| Crystal | Functional | Remark | Result |
|---|---|---|---|
| P63mc GaN(10-10) on 4H SiC(10-10) | r2SCAN+rVV10 with HSE06 band edges | - | VBO (GaN − SiC) -0.65 eV; CBO (GaN − SiC) -0.59 eV |
| chalcopyrite MgGeAs2(110)/tetragonal AlGaAs2(112) [zincblende (110)], fit 2 | r2SCAN+rVV10 | not checked against measurements | VBO (MgGeAs2 − AlGaAs2) -0.06 eV; CBO (MgGeAs2 − AlGaAs2) -0.21 eV |
| orthorhombic PbBr2(001)/monoclinic GaTe(20-1) | r2SCAN+rVV10 with HSE06 band edges | - | VBO (PbBr2 − GaTe) -1.73 eV |
| P63mc CdSe(11-20) on R-3m BaSiF6(10-10) | r2SCAN+rVV10 with HSE06 band edges | - | VBO (CdSe − BaSiF6) 4.83 eV; CBO (CdSe − BaSiF6) -4.03 eV |
| tetragonal AlGaAs2(100) [zincblende (110)]/tetragonal CuInSe2(110) | r2SCAN+rVV10 with HSE06 band edges | not checked against measurements | VBO (AlGaAs2 − CuInSe2) 0.05 eV; CBO (AlGaAs2 − CuInSe2) 1.06 eV |
| tetragonal CuGaSe2(103)/tetragonal CuInSe2(103), fit 2 | r2SCAN+rVV10 | not checked against measurements | VBO (CuGaSe2 − CuInSe2) 0.01 eV; CBO (CuGaSe2 − CuInSe2) 0.56 eV |
| cubic ZnSe(110)/tetragonal AlGaAs2(100) [zincblende (110)] | r2SCAN+rVV10 | not checked against measurements | VBO (ZnSe − AlGaAs2) -0.74 eV; CBO (ZnSe − AlGaAs2) -0.34 eV |
| columbite CaNb2O6(010)/Ruddlesden-Popper Ba2ZrS4(001) | r2SCAN+rVV10 with HSE06 band edges | - | VBO (CaNb2O6 − Ba2ZrS4) -2.17 eV; CBO (CaNb2O6 − Ba2ZrS4) 1.75 eV |
| P42/mnm CoF2(110) on Pnma Ca3SiO(001) | r2SCAN+rVV10 with HSE06 band edges | - | VBO (CoF2 − Ca3SiO) -3.14 eV; CBO (CoF2 − Ca3SiO) 1.27 eV |
| cubic AlAs(111)A/cubic InP(111)B, fit 3 | r2SCAN+rVV10 | not checked against measurements | VBO (AlAs − InP) -0.21 eV; CBO (AlAs − InP) 0.41 eV |
| P-1 HfZrO4(110) [baddeleyite (110)] on I4/mmm Sr4P2O(101) | r2SCAN+rVV10 with HSE06 band edges | - | VBO (HfZrO4 − Sr4P2O) -2.68 eV; CBO (HfZrO4 − Sr4P2O) 0.79 eV |
| F-43m GaAs(110) on Fm-3m ZrO2(110) | r2SCAN+rVV10 with HSE06 band edges | - | VBO (GaAs − ZrO2) 2.70 eV; CBO (GaAs − ZrO2) -0.99 eV |